When rhombohedral Lu6MoO12 is calculated with DFT (PBEsol), the min. optical phonon freq. at Γ (imag. as negative) is 77.88 cm^-1, the mean electronic dielectric constant ε∞ is 5.246, the orientationally averaged refractive index in the long-wavelength limit is 2.290 and the refractive index difference ne − no is -0.047. We ran rVV10 on C14H9I [Pnma, #62] (pressurized to 6 GPa) and found that its min. optical phonon freq. at Γ (imag. as negative) is 20.36 cm^-1. We ran rVV10 on C12H4I4Se2S4 [P-1, #2] and found that its min. optical phonon freq. at Γ (imag. as negative) is 39.38 cm^-1. We ran PET-OMAD-S (machine-learned potential) on Hg6SSe2Te3 [Pmm2] and found that its min. optical phonon freq. at Γ (imag. as negative) is 10.54 cm^-1. We ran PET-OMAD-S (machine-learned potential) on SnPb6Si [Amm2] and found that its min. optical phonon freq. at Γ (imag. as negative) is 14.95 cm^-1. We ran MACE-MPA-0+D3(BJ) (machine-learned potential) on AgGa4AlSe8 [P-42m, #111] and found that its min. optical phonon freq. at Γ (imag. as negative) is 39.97 cm^-1. When HfTe2 [P-3m1] is calculated with DFT (PBEsol), the min. optical phonon freq. at Γ (imag. as negative) is 103.3 cm^-1. When Cu2ZnTiSe4 [I-42m, #121] is calculated with vdW-DF-cx, the min. optical phonon freq. at Γ (imag. as negative) is 40.08 cm^-1. When CuNi2AuIn2 [Cmmm, #65] is calculated with PET-OMat-S (machine-learned potential), the min. optical phonon freq. at Γ (imag. as negative) is 31.09 cm^-1. We ran MACE-MPA-0 (machine-learned potential) on MnNi4 [I4/m] and found that its min. optical phonon freq. at Γ (imag. as negative) is 157.8 cm^-1. When In6As5Sb [P3m1, #156] is calculated with MACE-MPA-0+D3(BJ) (machine-learned potential), the min. optical phonon freq. at Γ (imag. as negative) is 22.45 cm^-1. We ran PET-OMAD-S (machine-learned potential) on Sc3Y4BN8 [P3m1] and found that its min. optical phonon freq. at Γ (imag. as negative) is -375.2 cm^-1. We ran MACE-MPA-0+D3(BJ) (machine-learned potential) on LaSc3Se6 [Imm2] and found that its min. optical phonon freq. at Γ (imag. as negative) is -45.51 cm^-1. When GeSn11 [P31m] is calculated with PET-OMAD-S (machine-learned potential), the min. optical phonon freq. at Γ (imag. as negative) is 25.29 cm^-1. We ran SevenNet-l3i5 (machine-learned potential) on Ba2IrNiCd4 [Amm2, #38] and found that its min. optical phonon freq. at Γ (imag. as negative) is 45.07 cm^-1. When MgLi2SnS4 [P-42m, #111] is calculated with DFT (PBEsol), the min. optical phonon freq. at Γ (imag. as negative) is 97.47 cm^-1.